Computed values

We ran PBEsol on brookite TiO2 with 1 Al for Ti and 1 V for Ti in 8 formula units (lowest arrangement found, stress-free) (remark: the same calculation in r2SCAN+rVV10 missed its lab check; these methods wrongly put other TiO2 phases below rutile; the brookite cell's phonons weren't tested) and found that its energy relative to the rutile phase is -24.3 meV per formula unit.
We ran r²SCAN ΔSCF on r²SCAN+rVV10 geometries on an F atom (in F3Si; bonded to Si; one of 2 alike) of reacted SiF4 (split into F3Si (on O and Zr) and F (on Zr)) on clean monoclinic ZrO2(-111) surface (adsorbed at an areal density of 0.75/nm²) (remark: not checked against measurements; other products may be lower) and found that its core-level F 1s binding-energy shift (relative to F bonded to Si in gaseous SiF4) is -2.01 eV, its initial-state part of the F 1s shift (relative to F bonded to Si in gaseous SiF4) is -0.63 eV and its final-state (screening) part of the F 1s shift (relative to F bonded to Si in gaseous SiF4) is -1.38 eV.
We ran rev-vdW-DF2 on the reaction O2* → 2 O* on Al-terminated RuAl(100) precovered with 16.7 O per nm² (1.07 nm² cell) (remark: this method missed its lab check on clean surfaces' barriers; the layer has a lower arrangement that the search missed; the barrier may be too high, as the path starts above the reactants' lowest state; the surface itself rearranges; counts from the reactant's rearranged layer; the top may be too high, as its layer is in a higher form than the reactant's; no saddle was found on the path; the clean surface's value is doubtful) and found that its energy of the proposed path's top less that on the clean surface, both relative to the gas is 1.02 eV.
We ran rev-vdW-DF2//r²SCAN+rVV10 on HF adsorbate on a bare β-Si3N4(10-10) slab (molecular adsorbate, areal density 0.76 nm⁻²) (remark: not checked against measurements; at best metastable, as a reacted form is lower in r2SCAN+rVV10) and found that its adsorption energy (negative if bound) is -0.58 eV.